DFT results

Within r²SCAN, Ru on Li's site in ferroelectric LiNbO3 (space group R3c) (remark: the spin is unsure) is found to have a m_loc(Ru), q = +2, PAW-sphere projection of 0.85 μB.

Within r²SCAN, Ru at an interstitial site (Ru_i) in t-ZrO2 (remark: the spin is unsure; a lower state may be missing; this charge state isn't settled) is found to have a m_loc(Ru), q = +3, PAW-sphere projection of 0.75 μB.

Ru at an interstitial site (Ru_i) in cubic SrTiO3 was studied in r²SCAN (remark: the spin is unsure; a lower state may be missing), where its m_loc(Ru), q = +1, PAW-sphere projection equals 0.87 μB.

Al-site Ru (Ru_Al) in YAG (Y3Al5O12) (space group Ia-3d) (Wyckoff 16a site, 6-fold coordinated by O, mean neighbour distance 1.92 Å) was studied in r²SCAN (remark: the spin is unsure), where its m_loc(Ru), q = 0, PAW-sphere projection equals 0.86 μB.

Al-site Ru (Ru_Al) in wurtzite AlN was studied in r²SCAN (remark: the spin is unsure), where its m_loc(Ru), q = +3, PAW-sphere projection equals 1.14 μB, its m_loc(Ru), q = +2, PAW-sphere projection equals 0.66 μB, its m_loc(Ru), q = 0, PAW-sphere projection equals 0.68 μB, its m_loc(Ru), q = -2, PAW-sphere projection equals 2.15 μB and its m_loc(Ru), q = -3, PAW-sphere projection equals 1.45 μB.

Ru at an interstitial site (Ru_i) in 4H-SiC was studied in r²SCAN (remark: the spin is unsure; a lower state may be missing), where its m_loc(Ru), q = -1, PAW-sphere projection equals 0.33 μB.

Ge-site Ru (Ru_Ge) in quartz-type GeO2 was studied in r²SCAN (remark: the spin is unsure), where its m_loc(Ru), q = +2, PAW-sphere projection equals 1.13 μB, its m_loc(Ru), q = +1, PAW-sphere projection equals 0.61 μB, its m_loc(Ru), q = -1, PAW-sphere projection equals 0.79 μB and its m_loc(Ru), q = -2, PAW-sphere projection equals 1.44 μB.

Ru at an interstitial site (Ru_i) in bromellite (BeO) was studied in r²SCAN (remark: the spin is unsure; a lower state may be missing), where its m_loc(Ru), q = +1, PAW-sphere projection equals 0.78 μB and its m_loc(Ru), q = -1, PAW-sphere projection equals 0.72 μB.